First-principles data

[ωB97M-V/SMD//B3LYP-D4 with 12 explicit outer waters] the aqueous equilibrium [Bi(C2H6O7P2)(H2O)6]⁺ ⇌ [Bi(C2H5O7P2)(H2O)4] + 2 H2O + H⁺, ligand, in any protonation state: 1-hydroxyethane-1,1-diphosphonate (remark: this method missed its lab check; the method's mean absolute error on like measurements is 1.6 log units): acid dissociation constant (pKa) at 25 °C = 2.3, standard-state reaction Gibbs free energy (25 °C) = 13.4 kJ/mol
[ωB97M-V/SMD//B3LYP-D4 with 12 explicit outer waters] aqueous-phase conversion of [TeO(HO2)2(OH)3]⁻ to [TeO2(HO2)2(OH)2]²⁻ with release of H⁺, ligand, in any protonation state: peroxide (remark: this method missed its lab check; the method's mean absolute error on like measurements is 1.6 log units): acid dissociation constant (pKa) at 25 °C = 9.4, standard-state reaction Gibbs free energy (25 °C) = 53.5 kJ/mol
[r2SCAN-D4/SMD//B3LYP-D4 with no outer waters and a literature proton hydration energy] aqueous-phase process [Ca(C6H5O2)(H2O)5]⁺ + H2O → [Ca(C6H4O2)(H2O)6] + H⁺, ligand, in any protonation state: catecholate (remark: the same calculation in ωB97M-V/SMD missed its lab check; the method's mean absolute error on like measurements is 4.0 log units): acid dissociation constant (pKa) at 25 °C = 11.8
[r2SCAN-D4/SMD//B3LYP-D4 with 12 explicit outer waters] reaction [Ce(C2H4NO2)2(H2O)5]⁺ ⇌ [Ce(C2H4NO2)2(OH)(H2O)3] + H2O + H⁺ in aqueous solution, ligand, in any protonation state: glycinate (remark: the same calculation in ωB97M-V/SMD missed its lab check; the method's mean absolute error on like measurements is 2.6 log units; Ce's f orbital was held fixed, which can move it by several kJ/mol): acid dissociation constant (pKa) at 25 °C = 11.9
[PBE0-D3(BJ)/SMD//B3LYP-D4 with no outer waters and a literature proton hydration energy] reaction [CeF5(H2O)2]⁻(aq) ⇌ [CeF5(OH)]²⁻(aq) + H2O + H⁺(aq) (remark: the same calculation in ωB97M-V/SMD missed its lab check; the method's mean absolute error on like measurements is 4.1 log units): acid dissociation constant (pKa) at 25 °C = 9.0
[ωB97M-V/C-PCM//B3LYP-D4 with no outer waters and a literature proton hydration energy] aqueous acid–base equilibrium [Pd(C3H2O4)(H2O)2] ⇌ H⁺ + [Pd(C3H2O4)(OH)(H2O)]⁻, ligand, in any protonation state: malonate (remark: the same calculation in ωB97M-V/SMD missed its lab check): acid dissociation constant (pKa) at 25 °C = 3.8
[ωB97M-V/SMD//B3LYP-D4 with no outer waters and a literature proton hydration energy] aqueous-phase conversion of [Cd(C2H5O7P2)(H2O)4]⁻ to [Cd(C2H4O7P2)(H2O)4]²⁻ with release of H⁺, ligand, in any protonation state: 1-hydroxyethane-1,1-diphosphonate (remark: this method missed its lab check; the method's mean absolute error on like measurements is 4.1 log units): acid dissociation constant (pKa) at 25 °C = 10.1, standard-state reaction Gibbs free energy (25 °C) = 57.8 kJ/mol
[ωB97M-V/C-PCM//B3LYP-D4 with no outer waters and a literature proton hydration energy] aqueous acid–base equilibrium [Zr(C6H5O7)(OH)(H2O)4] ⇌ [Zr(C6H5O7)(OH)2(H2O)2]⁻ + H⁺ + H2O, ligand, in any protonation state: citrate (remark: the same calculation in ωB97M-V/SMD missed its lab check): acid dissociation constant (pKa) at 25 °C = 0.9
[r2SCAN-D4/SMD//B3LYP-D4 with no outer waters and a literature proton hydration energy] proton dissociation step [Co(C3H4N2)(H2O)5]^3+ <=> [Co(C3H4N2)(OH)(H2O)4]^2+ + H^+ in water, ligand, in any protonation state: imidazole (remark: the same calculation in ωB97M-V/SMD missed its lab check; the method's mean absolute error on like measurements is 4.0 log units; a species may have a lower form): acid dissociation constant (pKa) at 25 °C = -5.1
[PBE0-D3(BJ)/SMD//B3LYP-D4 with no outer waters and a literature proton hydration energy] the aqueous equilibrium [Pb(C6H4O2)(H2O)2] ⇌ [Pb(C6H4O2)(OH)]⁻ + H2O + H⁺, ligand, in any protonation state: catecholate (remark: the same calculation in ωB97M-V/SMD missed its lab check; the method's mean absolute error on like measurements is 4.1 log units): acid dissociation constant (pKa) at 25 °C = 12.2
[PBE0-D3(BJ)/SMD//B3LYP-D4 with no outer waters and a literature proton hydration energy] aqueous acid–base equilibrium [Sn(C2H6O7P2)(H2O)3] ⇌ [Sn(C2H6O7P2)(OH)(H2O)]⁻ + H⁺ + H2O, ligand, in any protonation state: 1-hydroxyethane-1,1-diphosphonate (remark: the same calculation in ωB97M-V/SMD missed its lab check; the method's mean absolute error on like measurements is 4.1 log units): acid dissociation constant (pKa) at 25 °C = 1.5
[PBE0-D3(BJ)/SMD//B3LYP-D4 with no outer waters and a literature proton hydration energy] proton dissociation step [Ru(C2H8N2)2(H2O)2]^3+ <=> [Ru(C2H8N2)2(OH)(H2O)]^2+ + H^+ in water, ligand, in any protonation state: ethylenediamine (remark: the same calculation in ωB97M-V/SMD missed its lab check; the method's mean absolute error on like measurements is 4.1 log units): acid dissociation constant (pKa) at 25 °C = 0.0
[DLPNO-CCSD(T)/CBS//B3LYP-D4 plus ωB97M-V/SMD solvation with no outer waters and a literature proton hydration energy] ionization equilibrium [Bi(C6H4O2)(H2O)3]⁺ ⇌ H⁺ + [Bi(C6H4O2)(OH)(H2O)2] in aqueous media, ligand, in any protonation state: catecholate (remark: the same calculation in ωB97M-V/SMD missed its lab check; the method's mean absolute error on like measurements is 4.4 log units): acid dissociation constant (pKa) at 25 °C = 2.6
[ωB97M-V/C-PCM//B3LYP-D4 with no outer waters and a literature proton hydration energy] proton dissociation step [Ti(NH3)(H2O)5]^3+ <=> [Ti(NH3)(OH)(H2O)4]^2+ + H^+ in water (remark: the same calculation in ωB97M-V/SMD missed its lab check): acid dissociation constant (pKa) at 25 °C = -14.3
[ωB97M-V/SMD//B3LYP-D4 with 12 explicit outer waters] [Bi(NH2OH)(H2O)7]³⁺ ⇌ [Bi(NH2OH)(OH)(H2O)5]²⁺ + H2O + H⁺ (aq), ligand, in any protonation state: hydroxylamine (remark: this method missed its lab check; the method's mean absolute error on like measurements is 1.6 log units): acid dissociation constant (pKa) at 25 °C = 3.4, standard-state reaction Gibbs free energy (25 °C) = 19.7 kJ/mol
[r2SCAN-D4/SMD//B3LYP-D4 with no outer waters and a literature proton hydration energy] reaction [Co(C2H7O7P2)(H2O)4]²⁺ ⇌ [Co(C2H6O7P2)(H2O)4]⁺ + H⁺ in aqueous solution, ligand, in any protonation state: 1-hydroxyethane-1,1-diphosphonate (remark: the same calculation in ωB97M-V/SMD missed its lab check; the method's mean absolute error on like measurements is 4.0 log units): acid dissociation constant (pKa) at 25 °C = -9.0